the gas-phase dissociation CrCp(CO)(NO)⁺ → CrCp(NO) + CO⁺ was studied in ωB97M-V//ωB97X-D3(BJ) (remark: not checked against measurements; a ground state's spin is unsure; spin-contaminated), where its dissociation energy at 0 K equals 8.27 eV.
Within ωB97M-V//ωB97X-D3(BJ), the gas-phase dissociation ScCp2H⁻ → ScCpH + Cp⁻ (remark: not checked against measurements) is found to have a dissociation energy at 0 K of 2.87 eV.
the gas-phase dissociation InMe(NiPr2)⁺ → InMe + NiPr2⁺ (rearranged) was studied in ωB97M-V//ωB97X-D3(BJ) (remark: not checked against measurements), where its dissociation energy at 0 K equals 0.11 eV.
Within ωB97M-V//ωB97X-D3(BJ), the gas-phase dissociation SbMe2(NHtBu)⁻ → SbMe2⁻ + NHtBu (remark: not checked against measurements; the ion is at best metastable) is found to have a dissociation energy at 0 K of 1.01 eV.
Within ωB97M-V//ωB97X-D3(BJ), the gas-phase dissociation CoF(iPr-amd)⁻ → Co(iPr-amd)⁻ + F (iPr-amd: N,N'-diisopropylacetamidinato) (remark: not checked against measurements; a ground state's spin is unsure) is found to have a dissociation energy at 0 K of 5.96 eV.
the gas-phase dissociation AsMe2(SiMe3)⁺ → AsMe(SiMe3)⁺ (rearranged) + CH3 was studied in ωB97M-V//ωB97X-D3(BJ) (remark: not checked against measurements), where its dissociation energy at 0 K equals 2.55 eV.
Within ωB97M-V//ωB97X-D3(BJ), the gas-phase dissociation NbF5(SMe2)⁺ (in loosely held pieces) → NbF4(SMe2)⁺ + F (remark: not checked against measurements) is found to have a dissociation energy at 0 K of 3.35 eV.
the gas-phase dissociation NbCl5(SMe2)⁻ → NbCl4(SMe2) + Cl⁻ was studied in ωB97M-V//ωB97X-D3(BJ) (remark: not checked against measurements), where its dissociation energy at 0 K equals 2.30 eV.
Within ωB97M-V//ωB97X-D3(BJ), the gas-phase dissociation Mo(CO)5(NMe3)⁺ → Mo(CO)5 + NMe3⁺ (remark: not checked against measurements; far from the other functionals) is found to have a dissociation energy at 0 K of 1.99 eV.
the gas-phase dissociation YH(NEtMe)2⁺ (rearranged) → YH(NEtMe) + NEtMe⁺ (rearranged) was studied in ωB97M-V//ωB97X-D3(BJ) (remark: not checked against measurements), where its dissociation energy at 0 K equals 1.94 eV.
Within ωB97M-V//ωB97X-D3(BJ), the gas-phase dissociation IrCp(CO)(NCMe)⁻ → IrCp(NCMe)⁻ + CO (NCMe: acetonitrile) (remark: not checked against measurements; far from the other functionals; the ion may have a lower form) is found to have a dissociation energy at 0 K of 1.44 eV.
Within ωB97M-V//ωB97X-D3(BJ), the gas-phase dissociation SbCl2(OSiMe3)⁻ → SbCl(OSiMe3) + Cl⁻ (remark: not checked against measurements) is found to have a dissociation energy at 0 K of 1.53 eV.
Within ωB97M-V//ωB97X-D3(BJ), the gas-phase dissociation Ti(NMe2)3(O2CH)⁻ → Ti(NMe2)3⁻ + O2CH (remark: not checked against measurements; a ground state's spin is unsure) is found to have a dissociation energy at 0 K of 5.85 eV.
Within ωB97M-V//ωB97X-D3(BJ), the gas-phase dissociation TePh2⁺ → TePh⁺ + Ph (remark: not checked against measurements) is found to have a dissociation energy at 0 K of 3.30 eV.
Within ωB97M-V//ωB97X-D3(BJ), the gas-phase dissociation NbCl5(NHMe2)⁺ (in loosely held pieces) → NbCl5 + HNMe2⁺ (remark: not checked against measurements) is found to have a dissociation energy at 0 K of 0.56 eV.
Within ωB97M-V//ωB97X-D3(BJ), the gas-phase dissociation MoO2(NH2)(iPr-amd)⁺ → MoO2(iPr-amd) + NH2⁺ (iPr-amd: N,N'-diisopropylacetamidinato) (remark: not checked against measurements) is found to have a dissociation energy at 0 K of 6.11 eV.
Within ωB97M-V//ωB97X-D3(BJ), the gas-phase dissociation YH(OiPr)2⁺ (rearranged) → YH(OiPr) + OiPr⁺ (rearranged) (remark: not checked against measurements) is found to have a dissociation energy at 0 K of 3.43 eV.
the gas-phase dissociation SbMe2(NEt2)⁺ → SbMe(NEt2)⁺ + CH3 was studied in ωB97M-V//ωB97X-D3(BJ) (remark: not checked against measurements), where its dissociation energy at 0 K equals 1.62 eV.
Within ωB97M-V//ωB97X-D3(BJ), the gas-phase dissociation W(CO)5(py)⁺ → W(CO)5⁺ + pyridine (py: pyridine) (remark: not checked against measurements; far from the other functionals) is found to have a dissociation energy at 0 K of 2.64 eV.
the gas-phase dissociation AlMe2(iPr-amd)⁻ → AlMe2⁻ + iPr-amd (iPr-amd: N,N'-diisopropylacetamidinato) was studied in ωB97M-V//ωB97X-D3(BJ) (remark: not checked against measurements; the ion is at best metastable; a dipole-bound anion wouldn't show in this basis), where its dissociation energy at 0 K equals 3.74 eV.
the gas-phase dissociation Sn(tBu)(NMe2)2⁺ → Sn(tBu)(NMe2) + NMe2⁺ (rearranged) was studied in ωB97M-V//ωB97X-D3(BJ) (remark: not checked against measurements), where its dissociation energy at 0 K equals 1.00 eV.
Within ωB97M-V//ωB97X-D3(BJ), the gas-phase dissociation CoCl2(thf)⁺ → CoCl(thf) + Cl⁺ (thf: tetrahydrofuran) (remark: not checked against measurements) is found to have a dissociation energy at 0 K of 7.81 eV.
Within ωB97M-V//ωB97X-D3(BJ), the gas-phase dissociation MoCl(NCMe)2⁺ (rearranged) → Mo(NCMe)2 + Cl⁺ (NCMe: acetonitrile) (remark: not checked against measurements) is found to have a dissociation energy at 0 K of 11.19 eV.
Within ωB97M-V//ωB97X-D3(BJ), the gas-phase dissociation HfCp(NMe2)2⁺ → HfCp(NMe2) + NMe2⁺ (rearranged) (remark: not checked against measurements; spin-contaminated) is found to have a dissociation energy at 0 K of 4.41 eV.
the gas-phase dissociation PtF(acac)⁻ → Pt(acac)⁻ + F (acac: acetylacetonato) was studied in ωB97M-V//ωB97X-D3(BJ) (remark: not checked against measurements), where its dissociation energy at 0 K equals 5.21 eV.
the gas-phase dissociation AsCl2(hmds)⁺ → AsCl(hmds) + Cl⁺ (hmds: bis(trimethylsilyl)amido) was studied in ωB97M-V//ωB97X-D3(BJ) (remark: not checked against measurements), where its dissociation energy at 0 K equals 7.62 eV.
Within ωB97M-V//ωB97X-D3(BJ), the gas-phase dissociation TeMe(OSiMe3)⁻ → Te(OSiMe3)⁻ + CH3 (remark: not checked against measurements) is found to have a dissociation energy at 0 K of 1.08 eV.